[r2SCAN+rVV10] charge-compensated Gd-doped tetragonal Hf0.5Zr0.5O2 (P42/nmc) with Gd on 6.25% of cation sites and vacancies on 1.56% of O sites, σ = 0, single SQS configuration, Hf15Zr15Gd2O63: effective coordination number of O = 3.4, mean bond length of O = 2.154 Å
[r2SCAN on HSE06 geometries] beta-gallia (C2/m), carbon-hydrogen pair (C_O–H_i), charge 0, spin 1/2, on the O site with 3 Ga at a mean 1.91 Å, about Cs symmetry, nucleus: C with 1 H at 1.08 Å and 3 Ga at 1.91 to 2.09 Å, part of the defect and with the most spin (remark: this charge is never the stable one; in a test radical the isotropic part was over 25% off the all-electron value): isotropic ¹³C hyperfine coupling a = 98.1 MHz, axial ¹³C hyperfine coupling b (A∥ = a + 2b) = 61.2 MHz
[PBEsol] interstitial As at the Σ5 (210)[001] symmetric tilt grain boundary in diamond-cubic Si, charge state q = 0, one solute per 0.99 nm² of boundary (remark: not checked against measurements): segregation energy from an interstitial site in bulk Si (negative if bound) (most stable site) = -1.46 eV
[rev-vdW-DF2] reaction Ta(Cp)* → Ta(cyclo[CCHCHCHCH])* + H* on N-terminated ε-TaN(10-11): C-H distance in the transition state (breaking bond) = 1.51 Å, magnitude of the transition state's imaginary frequency (rigid slab) = 1136 cm-1, net Bader charge on the adsorbate in the transition state = 0.42 e, zero-point correction to the forward barrier = -0.13 eV